1. SrAu2SiSe4 (I222), (001) surface, ending in 2 Se over SrAu2Si: r2SCAN+rVV10 isotropic surface stress f (tensile positive) 0.6 N/m
2. Mo<sub>2</sub>Ni<sub>9</sub>Zn (P4/mmm): DFT (r2SCAN) magnetic moment per atom 0.16 Bohr magnetons per atom
3. tetragonal SRO (I4/mcm), (110) surface, terminated by O over Ru<sub>2</sub>O<sub>2</sub>: DFT (r2SCAN) workfunction 4.76 eV [experimental value: SrRuO3 (Pnma): work function = 5.3 eV]
4. Y4PdAu3 (Pmm2), (001) surface, ending in Y over Au: DFT (r2SCAN) workfunction 3.29 eV
5. ordered Ga<sub>1.5</sub>Al<sub>0.5</sub>O<sub>3</sub> (R-3), O interstitial: hybrid DFT (HSE06) transition level ε(+1/+2) measured from the VBM 0.46 eV, transition level ε(+1/+2) measured down from the CBM 4.83 eV, transition level ε(0/+1) measured from the VBM 1.40 eV, transition level ε(0/+1) measured down from the CBM 3.89 eV, transition level ε(−2/0) measured from the VBM 3.51 eV, transition level ε(−2/0) measured down from the CBM 1.78 eV
6. AlOCl (Pmmn), (001) surface, ending in Cl over Al, from the bulk band edges: r2SCAN+rVV10 E<sub>vac</sub> − E<sub>CBM</sub> 1.58 eV
7. Mg5In5Ga2 (C2/m), (001) surface, ending in half a plane of MgIn2 over Mg2In: DFT (r2SCAN) displacement of surface indium atoms away from the middle of the slab -0.23 angstrom, displacement of surface magnesium atoms away from the middle of the slab -0.08 angstrom
8. ZrSeS<sub>2</sub> (P2<sub>1</sub>/m), (102) surface, terminated by half a plane of S over half a plane of S, Zr, half a plane of S, Se, Se, half a plane of S and Zr: r2SCAN+rVV10 displacement of surface sulfur atoms away from the middle of the slab -0.24 angstrom
9. 1T-HfS2 (P-3m1), (0001) surface, ending in S over Hf: r2SCAN+rVV10 surface energy per unit area 0.16 J/m²
10. gallium nitride, complex of In at the Ga position and a Ga vacancy: hybrid DFT (HSE06) (remark: In_Ga–v_Ga(+1) can rearrange into a lower defect; In_Ga–v_Ga can rearrange into a lower defect) complex binding energy for (In<sub>Ga</sub>-V<sub>Ga</sub>)<sup>+1</sup> formed from In<sub>Ga</sub><sup>0</sup> + V<sub>Ga</sub><sup>+1</sup> (positive = bound) -0.03 eV
11. Ti<sub>3</sub>Rh<sub>5</sub> (Pbam), neutral Ti vacancy, Wyckoff 2a, (x, y, z) = (0, 0, 0), Ti-rich chemical potentials: DFT (r2SCAN) formation energy E<sub>f</sub> 3.47 eV
12. Sr<sub>2</sub>GaAlSe<sub>5</sub> (Cmc2<sub>1</sub>), Li at the Sr position, Wyckoff position 4a (0, 0.12, 0): r2SCAN+rVV10 with HSE06 band edges (remark: further charges may be stable) ZPL (e⁻ capture at q = 0) 1.74 eV, reorganization energy for electron capture by the q = 0 defect 0.77 eV, average vibrational quantum for electron capture by a centre of charge 0 25 meV, lower limit on the Huang–Rhys factor for electron capture by a center of charge 0 30.4, classical electron capture barrier ΔE<sub>b</sub> (initial charge 0) 0.30 eV, luminescence band maximum for radiative capture of an electron by the defect with charge 0 0.97 eV